Computed values

r2SCAN meta-GGA run on monoclinic TiNb5C6 (C2/m, #12), dilute Ni impurity finished: Ni solution energy E_sol = 2.05 eV, heat of solution of nickel at its solubility limit = 2.19 eV, Ni solute misfit volume ΔV = 7.3 Å^3